First-principles data

Q: What does scalar-relativistic PBE0 give for an isolated pair of neutral Pd and Te atoms (lowest electronic state found, relative to the separate atoms) (remark: not checked against measurements)?
A: The interatomic potential energy U(r) at r = 0.8 Å is 662.2 eV, the interatomic potential energy U(r) at r = 0.9 Å is 416.7 eV, the interatomic potential energy U(r) at r = 1 Å is 268.4 eV, the interatomic potential energy U(r) at r = 1.1 Å is 173.1 eV, the interatomic potential energy U(r) at r = 1.2 Å is 110.4 eV and the interatomic potential energy U(r) at r = 1.3 Å is 70.08 eV.

Q: What does rev-vdW-DF2//r2SCAN+rVV10 give for the reaction P (adatom) + As (top layer) → P (top layer) + As (adatom) (incorporation of an adatom) on adsorbate-free AlAs(110) (in-plane supercell area 1.36 nm²) (remark: not checked against measurements)?
A: The ΔE of incorporation (negative = energetically favorable) is -0.23 eV.

Q: What does HSE06 give for Ca₂Pd₃Ge (No. 166) (remark: not checked against measurements)?
A: The AFS (sum of spin-up and spin-down) is 11.6 Å⁻², the ⟨vF⟩ is 8.58 ×10⁵ m/s and the density of states at the Fermi level is 0.169 states/(eV atom).

Task: estimate the r2SCAN on HSE06 geometries result for a vacancy on the oxygen sublattice next to a vacancy on the oxygen sublattice in monoclinic zirconia (No. 14) (charge -1, spin 1/2, on the O site with 4 Zr at a mean 2.21 Å and the O site with 4 Zr at a mean 2.21 Å, about Ci symmetry, nucleus: Zr with 7 O at 2.05 to 2.28 Å, 4.07 Å from the atom with the most spin, mean of 2 alike) (remark: not checked against measurements).
Answer: ⁹¹Zr nuclear quadrupole coupling constant (NQCC) -23.6 MHz

Q: What does HSE06 on r2SCAN+rVV10 geometries give for antipolar orthorhombic (Pbca) ZrO2 with Ce on 6.25% of the cation sites, with the dopants filling adjacent cation planes in turn, normal to the polar phase's c axis (fully relaxed Zr₃₀Ce₂O₆₄ supercell) (remark: not checked against measurements)?
A: The calculated Eg (counting any defect levels) is 4.1 eV.

Q: What does HSE06-D3(BJ)//r2SCAN+rVV10 give for the reaction Ag* + Cl* + SMe2(g) → Ag vacancy + AgCl(SMe2)(g) at a top Ag atom (originally bonded to 4 Cl) on AgCl(100) (1.81 nm² cell) (remark: not checked against measurements; the whole slab distorted, so it may not be the real surface)?
A: The overall reaction energy per atom removed is 1.50 eV.

Q: What does r2SCAN+rVV10 give for W-substitutional Au in freestanding ML 2H-WS₂ (remark: not checked against measurements)?
A: The E_form (neutral, vs. fcc Au and bcc W) is 6.95 eV.

Q: What does RPBE ΔSCF on r2SCAN+rVV10 geometries give for a C atom (bonded to 3 H and C; one of 3 alike) of intact adsorbed GaEt3 on bare Cu(111) (coverage 1.14 per nm²) (remark: its lab check passed, but had no case like this)?
A: The carbon 1s electron binding energy below the Fermi level after calibration against a single experimental peak is 284.00 eV.

Q: What does PBE0-D3(BJ)//ωB97X-D3(BJ) give for cleavage of the SiBr₃–H bond in gas-phase SiHBr₃ (remark: not checked against measurements)?
A: The ΔE_diss(0 K) is 3.52 eV.

Task: estimate the HSE06 on r2SCAN+rVV10 geometries result for the polar Pca2₁ phase of Hf₀.₅Zr₀.₅O₂ with 6.25 cat.% Ga and compensating vacancies on 1.56% of O sites (mechanically free, single SQS configuration Hf₁₅Zr₁₅Ga₂O₆₃, uniform polarization flip, spacer layers turn polar and polar layers turn into spacers) (remark: not checked against measurements).
Answer: polarisation switching barrier 40.4 meV per formula unit

Task: estimate the scalar-relativistic LDA result for the isolated neutral Nb–Ba diatomic system (lowest-energy electronic solution found, vs. two non-interacting atoms) (remark: not checked against measurements).
Answer: interatomic potential energy U(r) at r = 0.8 Å 635.2 eV, interatomic potential energy U(r) at r = 0.9 Å 404.6 eV, interatomic potential energy U(r) at r = 1 Å 265.7 eV, interatomic potential energy U(r) at r = 1.1 Å 175.9 eV, interatomic potential energy U(r) at r = 1.2 Å 116.9 eV and interatomic potential energy U(r) at r = 1.3 Å 77.79 eV

Q: What does transition-state theory on rev-vdW-DF2//r2SCAN+rVV10 give for the reaction [C2H3O2]* + Ru(tmm)(CO)3 → [C2H3O2]Ru(tmm)(CO)2* + CO (Ru(tmm)(CO)3 = tricarbonyl(trimethylenemethane)ruthenium) at a full inhibitor layer of acetic acid (bound by AcOH → C2H3O2* + ½ H2; 6.8 per nm²) on bare Co(0001) slab (1.47 nm² slab cell, gas phase at 10 Pa) (remark: not checked against measurements; from a constrained structure, not a true saddle; the separated products may be too high; with estimated vibrations)?
A: The log₁₀ of the net reaction rate per surface site (s⁻¹) at 150 °C, side reactions ignored is -21.1, the log₁₀ of the net reaction rate per surface site (s⁻¹) at 250 °C, side reactions ignored is -17.3 and the log₁₀ of the net reaction rate per surface site (s⁻¹) at 350 °C, side reactions ignored is -14.7.

Task: estimate the DD-PBE0 on HSE06 geometries result for Cu on In's site in bixbyite In2O3 (Ia-3) (charge -1, spin 1/2, on the In site with 6 O at a mean 2.19 Å, about C2 symmetry, nucleus: O with 3 In at 2.07 to 2.14 Å, 2.43 Å from the atom with the most spin, mean of 2 alike).
Answer: ¹⁷O Fermi contact term 2.86 MHz, axial component of the ¹⁷O hyperfine tensor, (A∥ − A_iso)/2 -0.51 MHz and spin-up minus spin-down electron count in the atom's Voronoi cell -0.003 electrons

Task: estimate the DD-PBE0 on HSE06 geometries result for F on O's site next to a vacancy of Ga in beta-Ga2O3 (C2/m) (charge 0, spin 1, on the Ga site with 4 O at a mean 1.84 Å and the O site with 3 Ga at a mean 1.91 Å, about C1 symmetry, nucleus: Ga with 4 O at 1.83 to 1.87 Å, 3.53 Å from the atom with the most spin).
Answer: ⁶⁹Ga quadrupolar coupling constant CQ -22.1 MHz and spin-up minus spin-down electron count in the atom's Voronoi cell -0.005 electrons

Q: What does harmonic transition-state theory on r2SCAN+rVV10//rev-vdW-DF2 give for the reaction CH3C(CH3)CH3* → CH3C(CH2)CH3* + H* on Ru(0001) (remark: the same calculation in rev-vdW-DF2 missed its lab check on barriers; the saddle is mainly another motion than the bond's breaking)?
A: The log₁₀ of the forward rate constant kf (s⁻¹) at 200 °C is 9.2, the log₁₀ of the forward rate constant kf (s⁻¹) at 300 °C is 9.9, the log₁₀ of the forward rate constant kf (s⁻¹) at 400 °C is 10.3 and the log10 kb (s⁻¹ per site, unit coverages) at 300 °C is 1.5.

Q: What does r2SCAN+rVV10 give for a C atom (in C4H10Al; bonded to 3 H and C; C-C 1.54 Å) of reacted AlEt3 (split into C4H10Al (on O) and C2H5 (on Ga)) on non-crystalline InGaZnO₄ carrying 6.9 OH per nm² of surface (adsorbate coverage of 0.86 per nm²) (remark: one small patch, and a learned potential made the glass; the surface is metastable, as it has a lower form; other products may be lower)?
A: The distance from C to its nearest bonded H neighbour is 1.09 Å, the C-H bond length (max) is 1.10 Å and the perpendicular height above the outermost heavy atom of the adsorbate-free substrate is 0.4 Å.